Simulation summary

FeAuSb4 (space group P21/c), Pd substituting for Au, 1 in 4
functional: DFT-PBEsol
electronic DOS in a window of about ±0.4 eV centered on the Fermi energy: 0.614 states/eV per atom

In3Se2S2 (space group P-1)
functional: DFT-PBEsol
electronic DOS in a window of about ±0.4 eV centered on the Fermi energy: 0.191 states/eV per atom

Zr3NiAuCuAl3 (space group P3), neutral B interstitial, 27-atom cell
functional: r²SCAN+SOC
electronic DOS in a window of about ±0.4 eV centered on the Fermi energy: 0.472 states/eV per atom

Zr3Fe2Rh (space group #123), neutral vacant Rh site (VRh), 24-atom supercell
functional: v2-sregTM
electronic DOS in a window of about ±0.4 eV centered on the Fermi energy: 0.707 states/eV per atom
spin polarization around the Fermi energy: 21.55 %
net magnetic moment of the simulation cell (spin only): 3.821 μB
maximum local spin moment: 1.170 μB

Sr2FeAlO6 (space group P4/mmm), Ge substituting for Al, 1 in 4
functional: DFT-r2SCAN
remark: doubtful
electronic DOS in a window of about ±0.4 eV centered on the Fermi energy: 0.236 states/eV per atom
spin polarization around the Fermi energy: -15.33 %
net magnetic moment of the simulation cell (spin only): 14.47 μB

Ag4TeSe5 (space group #87), Cl-for-Se substitution (ClSe) (next to 5 Ag and 1 Te), 1 in every 15 substituted
functional: mBEEF
electronic DOS in a window of about ±0.4 eV centered on the Fermi energy: 0.437 states/eV per atom

Sc5RhAu4 (space group #123)
functional: DFT-r2SCAN
electronic DOS in a window of about ±0.4 eV centered on the Fermi energy: 0.672 states/eV per atom

Hf3Zr3TiN7 (space group #107), P-for-N substitution (PN) (site 5 of 7), 14.3% P-doped
functional: HISS
electronic DOS in a window of about ±0.4 eV centered on the Fermi energy: 0.260 states/eV per atom